Simulation summary

Compound; Symmetry; Method; Result; experiment
hexagonal Sb1 Ti1; P6/mmm; DFT (r2SCAN); room-temperature resistivity 38.4 uOhm cm; -
monoclinic As2 Mg6 O21 V4; C2; DFT (r2SCAN); atomic volume 12.0 Å³ per atom; -
monoclinic Mg1 Na2 S4 Sn1; P2/m; DFT (r2SCAN); net magnetic moment μ 0.00 μ_B/atom; -
δ′-NbN; -; DFT (r2SCAN); room-temperature resistivity 17.8 uOhm cm; NbN (phase not stated): resistivity = 78 μΩ cm
tetragonal Ac1 In1 La2; P4/mmm; r²SCAN+rVV10; atomic volume 33.8 Å³ per atom; -
K2BiH; Pnma; G0W0@r²SCAN (with r²SCAN's spin-orbit coupling added); "smallest direct bandgap in single-shot GW (G₀W₀) with spin–orbit effects 1.53 eV; theoretical energy of the minimum direct gap above E_g in G₀W₀ with SO coupling 0.00 eV"; -
YNiAl2; Cmcm; PBEsol, quasi-harmonic to first order; "average linear thermal expansion coefficient at 300 K (PBEsol) 9.7 ppm/K; average α_L (PBEsol, 300–1000 K) 10.3 ppm/K; PBEsol Grüneisen parameter γ at 300 K 1.25; PBEsol temperature derivative of pressure at constant volume at 300 K 2.75 MPa/K"; -
trigonal Br6 Cu2 Pt1; P-31m; r²SCAN+rVV10; "calculated density 6.56 g/cm3; formation energy with respect to competing phases 61 meV/atom; atomization energy per atom 2.90 eV/atom"; -